Calculated properties

Q: What does GGA-PBEsol give for the step edge parallel to [001] between (110) terraces of Rh (Fm-3m, No. 225) (non-reconstructed (430) vicinal slab, 1 ML step height, 9.3 Å terrace width)?
A: The step relaxation energy per period (unrelaxed minus relaxed) is 19 meV, the broken-bond count per step-edge repeat length (terrace contribution subtracted, neighbour cut-off 3.20 Å) is 1, the repeat distance along the step is 3.77 Å and the h_step is 1.33 Å.